1. SiO₂(101) surface (α-cristobalite) bearing 4.9 OH/nm² as single silanols, reaction O-SiMe2(NMe2)* + H2O → O-SiMe(NMe2)(OH)* + CH4 (co-reactant's ligand exchange; following O-H* + SiMe2(NMe2)2 → O-SiMe2(NMe2)* + HNMe2; the grafted Si is bonded to one O of the surface), 1.63 nm² surface cell: r2SCAN+rVV10 (remark: not checked against measurements) adsorption energy before reaction (negative if bound) -0.76 eV, energy of reaction between isolated reactants and isolated products -1.10 eV, ΔE_rxn from the separated reactants to the separated products, at the most favourable site found -1.41 eV, ΔE_rxn from the separated reactants to the adsorbed products, prior to desorption -1.26 eV, desorption energy E_des (gaseous product) 0.17 eV
2. hydroxylated α-Al2O3(0001), with 15.3 bridging OH per nm², reaction O-H* + SiCl4 → O-SiCl3* + HCl (first ligand exchange), 1.37 nm² cell: rev-vdW-DF2//r2SCAN+rVV10 (remark: not checked against measurements) adsorption energy before reaction (negative if bound) -0.40 eV, energy of reaction between isolated reactants and isolated products -0.30 eV, ΔE_rxn from the separated reactants to the separated products, at the most favourable site found -0.45 eV